C$_{3}$N$_{3}$Nb$_{4}$Zr$_{2}$ (space group No. 156), under biaxial strain of +2.4% in the (10$\bar{1}$0) plane; PBE; cell parameter along the c axis 16.76 angstrom; density ρ 7.422 g cm⁻³; ⟨d$_{NN}$⟩ 2.224 angstrom; shortest Zr nearest-neighbour distance 2.242 angstrom; longest Zr bond length in the first coordination shell 2.404 angstrom; ε$_{zz}$ (z normal to the (10$\bar{1}$0) plane) -1.375 %
vanadium disulfide (space group No. 60); PBEsol; average DOS within approximately ±0.4 eV of the Fermi level 0.639 states/eV per atom; relative energy E$_{rel}$ (reference: P42/mnm structure) -60.65 meV atom⁻¹
Nb2CIn MAX phase (space group P63/mmc); r²SCAN (remark: without LO-TO splitting); maximum zone-center phonon frequency (no LO-TO splitting) 625 1/cm
AsBCa$_{3}$O$_{3}$ (space group No. 194); PBE; elastic stiffness coefficient c$_{13}$ 28.34 GPa; elastic stiffness coefficient c$_{33}$ 94.50 GPa; elastic stiffness coefficient c$_{44}$ 33.90 GPa
intermetallic AgAu$_{3}$ (space group No. 221), lattice fixed to that of CuAu$_{3}$; EAM (force field); arithmetic mean of the Voigt and Reuss shear moduli 50.23 GPa; VRH-averaged elastic modulus E 139.9 GPa; elastic stiffness coefficient c$_{11}$ 252.8 GPa; elastic stiffness coefficient c$_{12}$ 198.1 GPa; elastic stiffness coefficient c$_{44}$ 75.46 GPa; polycrystalline Poisson's ratio ν (Hill average) 0.392
AlB$_{2}$N$_{3}$ (space group No. 8), at a pressure of 2 GPa; rev-vdW-DF2; volume per atom 9.0 Å^3/atom
Cd$_{6}$SeTe$_{6}$Zn (space group No. 8); Stillinger-Weber (force field); volume per atom 32.2 Å^3/atom
Ti$_{2}$TaN$_{3}$ (titanium tantalum nitride) (space group No. 71); SevenNet-l3i5 (machine-learned potential); lowest zone-center optical phonon frequency (negative if imaginary) 86.37 1/cm
MgCuCl$_{4}$ (magnesium copper chloride), two-dimensional structure; PBE; WF 6.81 eV
CCoTS (space group No. 42), +3% [010] uniaxial strain; PBEsol; magnetization M 0.00 μB/atom
K$_{2}$LiCo$_{3}$F$_{12}$ (potassium lithium cobalt fluoride) (space group No. 12); PBE+U; E$_{form}$ -2.56 eV per atom
VMn3O8 (space group Pmmm), +1% biaxial strain in the (010) plane; MACE-MPA-0 (machine-learned potential); strain energy 1.901 meV atom⁻¹; ⟨σ$_{∥}$⟩ (tension positive) 2.951 GPa
LaOS (space group No. 64), under biaxial strain of -2.25% in the (001) plane; HSE06@PBE; calculated lowest direct band-gap energy E$_{dir}$ 3.185 eV
MgCdSn$_{2}$O$_{6}$ (magnesium cadmium tin oxide) (space group No. 146), under biaxial strain of -1% in the (0001) plane; SevenNet-0+D3(BJ) (machine-learned potential); volume per atom 12.2 Å^3/atom
intermetallic Fe$_{2}$Co$_{2}$Ni (space group No. 160), under biaxial strain of -1.5% in the (0001) plane; PBE; volume per atom 11.0 Å^3/atom
AsBi$_{2}$Ga$_{2}$In (space group No. 8); PET-OMAD-S (machine-learned potential); bulk modulus K 43 GPa